formula  space group  system  theory  remark  result  experiment
orthorhombic SrLi₂Pd  Cmcm, #63  -  SOGGA  -  calculated band gap 0.0 eV  -
orthorhombic Sr₂Fe₃O₅  Cmmm, #65  -  r2SCAN  -  magnetization M 1.1 Bohr magnetons per atom  -
orthorhombic TiCo₃Al₅  Imm2, #44  -  PBEsol  -  V/N 15 Å3/atom  -
YIrAl  P-62m  -  N12  -  formation energy -0.9 eV atom⁻¹  -
monoclinic Ag₅In₃  C2/m, #12  -  r2SCAN  doubtful: the cells may differ in a second way, such as a distortion that only some of them made, so their differences needn't come from the stated change  average nearest-neighbor distance at the 12-coordinate In site 3.053 Å  -
orthorhombic BaPdPt₂O₆  Cmmm, #65  on the lattice of SrPdPt2O6  r2SCAN  -  calculated band gap 0.0 eV  -
tetragonal PuSi₃  P4/mmm, #123  -  HISS  -  density of states within about 0.4 eV of the Fermi energy 0.331 states/eV per atom; largest local magnetic moment (spin contribution) 4.446 μB  -
rhombohedral table salt (NaCl)  R3m, #160  +3% biaxial strain in the (11-20) plane  PET-OMat-S+D3(BJ) (machine-learned potential)  -  average of the two in-plane principal stresses (tension taken as positive) 0.401 GPa  -
SrCoNiP2  F222  I-4m2 order  SCAN+rVV10  -  density of states within about 0.4 eV of the Fermi energy 0.511 states/eV per atom; spin polarization near the Fermi level 9.46 %; largest local magnetic moment (spin contribution) 1.122 μB  -
rhombohedral Ge₃Sc₂Se₂Te₄  R3m, #160  -  HSE06  -  density of states within about 0.4 eV of the Fermi energy 0.127 states/eV per atom  -
tetragonal In₂AlSe₄  I4̄, #82  +1.5% biaxial strain in the (001) plane, other dimensions held  PBEsol  -  density of states within about 0.2 eV of the Fermi energy 0.331 states/eV per atom; E(ε) − E(0) 1.643 meV per atom; average of the two in-plane principal stresses (tension taken as positive) 0.780 GPa  -
monoclinic molybdenum diarsenide (MoAs₂)  C2/m, #12  -1% biaxial strain in the (010) plane  HSE06  -  calculated band gap 0.0 eV  unstrained MoAs2 (C2/m): band gap = 0 eV (a metal, no gap)
tetragonal MnPd₂In  I4/mmm, #139  -  LDA  -  magnetization M 1.0 Bohr magnetons per atom  -
rhombohedral NbMoS₄  R3m, #160  -  r2SCAN  -  calculated band gap 0.0 eV  -
trigonal MgAl₂GeO₆  P3̄m1, #164  -  SevenNet-l3i5 (machine-learned potential)  doubtful: it includes the strain energy of another functional's geometry  formation energy -2.4 eV atom⁻¹  -
Sn4P5N3  R3  -  LDA  doubtful: it includes the strain energy of another functional's geometry  formation energy 0.0 eV atom⁻¹  -